Calculated properties

Q: What does HISS give for the P_O defect in baddeleyite-type HfO₂ (O site with Hf coordination number 4 and average bond distance 2.20 Å, supercell moment 1 μB for charge +4, 0 μB for charge +3) (remark: it has rearranged away from the named sites; one charge is never the lowest (negative U); an unsure charge correction; the host also self-traps holes; such values missed their lab check)?
A: The PL FWHM (0 K, hole capture, initial charge +3) is 0.50 eV.

Q: What does r²SCAN give for Si on N's site next to a vacancy of N in β-Si3N4 (P63/m) (on the N site with 3 Si neighbours at a mean 1.73 Å and the N site with 3 Si neighbours at a mean 1.74 Å, net spin 1 μB at charge +1 and 0 μB at charge 0, in a metastable form at charge +1) (remark: such values missed their lab check)?
A: The emission FWHM at 0 K for electron capture in charge state +1 is 0.57 eV.

Q: What does DD-r²SCAN give for the Auᵢ defect in quartz (SiO₂) (P3₂21, #154) (M_tot = 1 μ_B at q = +2, M_tot = 0 μ_B at q = +1) (remark: such values missed their lab check)?
A: The emission FWHM at 0 K for electron capture in charge state +2 is 0.62 eV and the PL FWHM (0 K, hole capture, initial charge +1) is 0.57 eV.

Task: estimate the HISS result for the Ptᵢ defect in wurtzite GaN (P6₃mc, #186) (M_tot = 0 μ_B at q = +2, M_tot = 1 μ_B at q = +1) (remark: such values missed their lab check).
Answer: emission FWHM at 0 K for electron capture in charge state +2 0.30 eV

Q: What does r²SCAN give for a nearest-neighbor V_C–Cl_C pair in 4H-SiC (C(k) and C(k) sites, total magnetization 0 μ_B (q = +3) and 1 μ_B (q = +2), metastable structure at q = +3) (remark: such values missed their lab check)?
A: The emission FWHM at 0 K for electron capture in charge state +3 is 0.39 eV.

Q: What does HISS give for a nearest-neighbor Hᵢ–Zn_Si pair in diamond cubic Si (Fd3̄m, #227) (M_tot = 1 μ_B at q = 0, M_tot = 0 μ_B at q = -1) (remark: such values missed their lab check)?
A: The emission FWHM at 0 K for electron capture in charge state 0 is 0.18 eV and the PL FWHM (0 K, hole capture, initial charge -1) is 0.14 eV.